Computed values

At the mBEEF level, lithium incorporated on the silicon sublattice (LiSi) in D03 Mn3Si (1-in-8 replacement) (remark: doubtful: the cells may be in different spin or electronic states, so their differences needn't come from the stated change) shows a density of states within about 0.4 eV of the Fermi level of 0.625 states/eV per atom, a spin polarisation near the Fermi level of 27.90 %, a net spin moment of the cell of 54.38 μB and a largest spin moment on one atom of 3.308 μB.